Computed values

HSE06 predicts that tetragonal KB₅C [#129] has a calculated smallest direct gap of 1.71 eV.
r²SCAN+rVV10 predicts that the (110) orthorhombic zinc selenite surface [#62] has a specific surface energy of 0.6 J/m2.
r2SCAN predicts that orthorhombic Bi₂TiO₅ [#36] has a calculated band gap of 3.1 eV.
HSE06 predicts that Cu2InAlSeS3 [P1] has a calculated band gap of 1.9 eV.
r2SCAN gives Zn7BeTeSe7 [P3m1] a calculated band gap of 1.0 eV.
RPBE predicts that the (103) tetragonal LaNi₂Si₂ surface [#139] has a H adsorption energy (RPBE) of -0.35 eV, a N adsorption energy (RPBE) of -0.86 eV and a ΔE_H* − ΔE_N* (RPBE) of 0.50 eV.
LDA gives Co4AgSb12 [Im-3] a bulk modulus B_0 of 105 GPa.
r2SCAN gives trigonal Li₃Ca₂PN₄ [#164] a calculated band gap of 1.9 eV.